Simulation summary

LAK on r²SCAN geometries gives a Ga atom (bonded to 4 O; 3.26 Å from the defect) at interstitial H (charge +1; as a hydroxyl; nearest metals Zn at 2.4 Å, In at 2.5 Å, Zn at 2.6 Å, Ga at 3.3 Å and Ga at 3.7 Å) in InGaZnO4 (amorphous, low density, 4.75 g/cm³) (remark: such values missed their lab check; a learned potential made the glass) a NQCC C_Q for Ga-71 of 21.5 MHz.